Simulation summary

Q: What does a thermal average over PBEsol's bands (fitted to HSE06's) give for Cd3Se2S (Cc)?
A: The n-type conductivity effective mass from HSE06 bands is 0.139 m0.

Q: What does DFT (r2SCAN) give for Bi4Ba3KO12 (Pmm2)?
A: The enthalpy of formation is -1.83 eV per atom.

Q: What does DFT (r2SCAN) give for La11Mg9Co4 (Cmmm) (remark: the magnetic order is undecided)?
A: The maximum on-site magnetic moment is 1.55 Bohr magnetons, the net magnetization is 0.06 T, the Fermi-level spin polarization magnitude is 8 % and the min(E_non-FM) − EFM is 2 meV per magnetic atom.

Q: What does hybrid DFT (HSE06) give for Al6C3N2 (R-3m)?
A: The computed minimum direct band gap is 3.26 eV.